When C14H28Li4O20 in #2 is calculated with r²SCAN+SOC, the SOC-induced valence-band spin splitting is 0.00 meV, the k-linear spin-splitting coefficient of the valence band is 0.00 eV Å, the conduction-band spin splitting Δc is 0.00 meV and the spin-splitting coefficient α for conduction electrons is 0.00 eV Å.

We ran r²SCAN+SOC on Sr5Ta4O15 in P-3c1 and found that its SOC-induced valence-band spin splitting is 0.00 meV, its k-linear spin-splitting coefficient of the valence band is 0.00 eV Å, its conduction-band spin splitting Δc is 0.00 meV and its spin-splitting coefficient α for conduction electrons is 0.00 eV Å.

We ran r²SCAN+SOC on CsSb2 in #12 and found that its SOC-induced valence-band spin splitting is 0.00 meV, its k-linear spin-splitting coefficient of the valence band is 0.00 eV Å, its conduction-band spin splitting Δc is 0.00 meV and its spin-splitting coefficient α for conduction electrons is 0.00 eV Å.

We ran r²SCAN+SOC on NaZn2(SeO3)2(OH) in #62 and found that its SOC-induced valence-band spin splitting is 0.00 meV, its k-linear spin-splitting coefficient of the valence band is 0.00 eV Å, its conduction-band spin splitting Δc is 0.00 meV and its spin-splitting coefficient α for conduction electrons is 0.00 eV Å.

When ClF3 (chlorine trifluoride) in #62 is calculated with r²SCAN+SOC, the SOC-induced valence-band spin splitting is 0.00 meV, the k-linear spin-splitting coefficient of the valence band is 0.00 eV Å, the conduction-band spin splitting Δc is 0.00 meV and the spin-splitting coefficient α for conduction electrons is 0.00 eV Å.

We ran r²SCAN+SOC on RbNaZrBr6 in #163 and found that its SOC-induced valence-band spin splitting is 0.00 meV, its k-linear spin-splitting coefficient of the valence band is 0.00 eV Å, its conduction-band spin splitting Δc is 0.00 meV and its spin-splitting coefficient α for conduction electrons is 0.00 eV Å.

When ZnTe (zinc telluride) in #164 is calculated with r²SCAN+SOC, the SOC-induced valence-band spin splitting is 0.00 meV, the k-linear spin-splitting coefficient of the valence band is 0.00 eV Å, the conduction-band spin splitting Δc is 0.00 meV and the spin-splitting coefficient α for conduction electrons is 0.00 eV Å.

We ran r²SCAN+SOC on TlPaWO6 in #74 and found that its SOC-induced valence-band spin splitting is 0.00 meV, its k-linear spin-splitting coefficient of the valence band is 0.00 eV Å, its conduction-band spin splitting Δc is 0.00 meV and its spin-splitting coefficient α for conduction electrons is 0.00 eV Å.

We ran r²SCAN+SOC on Ba8AuSb5 in #82 and found that its SOC-induced valence-band spin splitting is 110 meV and its conduction-band spin splitting Δc is 79 meV.

When C7H8OS2 in #29 is calculated with r²SCAN+SOC, the SOC-induced valence-band spin splitting is 0.00 meV and the conduction-band spin splitting Δc is 0.00 meV.

When ordered Mg0.2Cd0.8O in #139 is calculated with r²SCAN+SOC, the SOC-induced valence-band spin splitting is 0.00 meV, the k-linear spin-splitting coefficient of the valence band is 0.00 eV Å, the conduction-band spin splitting Δc is 0.00 meV and the spin-splitting coefficient α for conduction electrons is 0.00 eV Å.

We ran r²SCAN+SOC on C15H10BrClO3 in #2 and found that its SOC-induced valence-band spin splitting is 0.00 meV, its k-linear spin-splitting coefficient of the valence band is 0.00 eV Å, its conduction-band spin splitting Δc is 0.00 meV and its spin-splitting coefficient α for conduction electrons is 0.00 eV Å.

We ran r²SCAN+SOC on Rb2TeOF4 in #63 and found that its SOC-induced valence-band spin splitting is 0.00 meV, its k-linear spin-splitting coefficient of the valence band is 0.00 eV Å, its conduction-band spin splitting Δc is 0.00 meV and its spin-splitting coefficient α for conduction electrons is 0.00 eV Å.

When Fr2RbAt3 in P-3m1 is calculated with r²SCAN+SOC, the SOC-induced valence-band spin splitting is 0.00 meV, the k-linear spin-splitting coefficient of the valence band is 0.00 eV Å, the conduction-band spin splitting Δc is 0.00 meV and the spin-splitting coefficient α for conduction electrons is 0.00 eV Å.

When K2HgBr4 in Pbam is calculated with r²SCAN+SOC, the SOC-induced valence-band spin splitting is 0.00 meV, the k-linear spin-splitting coefficient of the valence band is 0.00 eV Å, the conduction-band spin splitting Δc is 0.00 meV and the spin-splitting coefficient α for conduction electrons is 0.00 eV Å.

We ran r²SCAN+SOC on SrTiTeO6 in #149 and found that its SOC-induced valence-band spin splitting is 2 meV and its conduction-band spin splitting Δc is 0.00 meV.

We ran r²SCAN+SOC on TiTaSbO6 in P-31c and found that its SOC-induced valence-band spin splitting is 0.00 meV, its k-linear spin-splitting coefficient of the valence band is 0.00 eV Å, its conduction-band spin splitting Δc is 0.00 meV and its spin-splitting coefficient α for conduction electrons is 0.00 eV Å.

We ran r²SCAN+SOC on ordered Cs0.5K0.5LiTe in #99 and found that its SOC-induced valence-band spin splitting is 0.00 meV and its conduction-band spin splitting Δc is 0.00 meV.

We ran r²SCAN+SOC on Mg(N3)2·6H2O in #69 and found that its SOC-induced valence-band spin splitting is 0.00 meV, its k-linear spin-splitting coefficient of the valence band is 0.00 eV Å, its conduction-band spin splitting Δc is 0.00 meV and its spin-splitting coefficient α for conduction electrons is 0.00 eV Å.

When Ba3SnP3 in #14 is calculated with r²SCAN+SOC, the SOC-induced valence-band spin splitting is 0.00 meV, the k-linear spin-splitting coefficient of the valence band is 0.00 eV Å, the conduction-band spin splitting Δc is 0.00 meV and the spin-splitting coefficient α for conduction electrons is 0.00 eV Å.

When RbNaZnTe2 in C2/c is calculated with r²SCAN+SOC, the SOC-induced valence-band spin splitting is 0.00 meV, the k-linear spin-splitting coefficient of the valence band is 0.00 eV Å, the conduction-band spin splitting Δc is 0.00 meV and the spin-splitting coefficient α for conduction electrons is 0.00 eV Å.

When RbCoC4O4 in #15 is calculated with r²SCAN+SOC, the SOC-induced valence-band spin splitting is 0.00 meV, the k-linear spin-splitting coefficient of the valence band is 0.00 eV Å, the conduction-band spin splitting Δc is 0.00 meV and the spin-splitting coefficient α for conduction electrons is 0.00 eV Å.

When GeF3 in #132 is calculated with r²SCAN+SOC, the SOC-induced valence-band spin splitting is 0.00 meV, the k-linear spin-splitting coefficient of the valence band is 0.00 eV Å, the conduction-band spin splitting Δc is 0.00 meV and the spin-splitting coefficient α for conduction electrons is 0.00 eV Å.

When BaAg2PbF8 in #82 is calculated with r²SCAN+SOC, the SOC-induced valence-band spin splitting is 4 meV, the k-linear spin-splitting coefficient of the valence band is 0.07 eV Å and the conduction-band spin splitting Δc is 0.00 meV.

When Tl4Si5O12 in #15 is calculated with r²SCAN+SOC, the SOC-induced valence-band spin splitting is 0.00 meV, the k-linear spin-splitting coefficient of the valence band is 0.00 eV Å, the conduction-band spin splitting Δc is 0.00 meV and the spin-splitting coefficient α for conduction electrons is 0.00 eV Å.

We ran r²SCAN+SOC on Sr2AgGaF8 in #12 and found that its SOC-induced valence-band spin splitting is 0.00 meV, its k-linear spin-splitting coefficient of the valence band is 0.00 eV Å, its conduction-band spin splitting Δc is 0.00 meV and its spin-splitting coefficient α for conduction electrons is 0.00 eV Å.

We ran r²SCAN+SOC on NaCeON in #166 and found that its SOC-induced valence-band spin splitting is 0.00 meV, its k-linear spin-splitting coefficient of the valence band is 0.00 eV Å, its conduction-band spin splitting Δc is 0.00 meV and its spin-splitting coefficient α for conduction electrons is 0.00 eV Å.

We ran r²SCAN+SOC on ordered Cs0.75K0.25Br in #65 and found that its SOC-induced valence-band spin splitting is 0.00 meV, its k-linear spin-splitting coefficient of the valence band is 0.00 eV Å, its conduction-band spin splitting Δc is 0.00 meV and its spin-splitting coefficient α for conduction electrons is 0.00 eV Å.

When K2Pt(CN)4I2 in #14 is calculated with r²SCAN+SOC, the SOC-induced valence-band spin splitting is 0.00 meV, the k-linear spin-splitting coefficient of the valence band is 0.00 eV Å, the conduction-band spin splitting Δc is 0.00 meV and the spin-splitting coefficient α for conduction electrons is 0.00 eV Å.

When KSb3O5 in #14 is calculated with r²SCAN+SOC, the SOC-induced valence-band spin splitting is 0.00 meV, the k-linear spin-splitting coefficient of the valence band is 0.00 eV Å, the conduction-band spin splitting Δc is 0.00 meV and the spin-splitting coefficient α for conduction electrons is 0.00 eV Å.

We ran r²SCAN+SOC on Y2Zr2O7 (yttrium zirconate) in #227 and found that its SOC-induced valence-band spin splitting is 0.00 meV, its k-linear spin-splitting coefficient of the valence band is 0.00 eV Å, its conduction-band spin splitting Δc is 0.00 meV and its spin-splitting coefficient α for conduction electrons is 0.00 eV Å.

When C2H6BF4N5 in P-1 is calculated with r²SCAN+SOC, the SOC-induced valence-band spin splitting is 0.00 meV, the k-linear spin-splitting coefficient of the valence band is 0.00 eV Å, the conduction-band spin splitting Δc is 0.00 meV and the spin-splitting coefficient α for conduction electrons is 0.00 eV Å.